DFT results

formula & space group & case & functional & conduction band minimum below the vacuum level [eV] \\
\hline
BiSbTe$_3$ & P2$_1$/m, monoclinic & two-dimensional crystal, 1 layer & DFT (LDA) & 4.59 \\